Computed values

MS-B86bl predicts that CaNb2S6 (space group C2/m) has a volume per atom of 25.3 Å³/atom.
DFT-PBEsol gives N8Sn3Y5 (space group R-3m) a volume per atom of 14.3 Å³/atom.
DFT (r2SCAN) gives Bi2Cs2Lu2S (space group I4/mmm) (uniaxial [100] strain of +2.4%) a volume per atom of 38.6 Å³/atom.
HSE06+D3 predicts that GeCl3 (space group R-3) (at 3 GPa) has a volume per atom of 25.7 Å³/atom.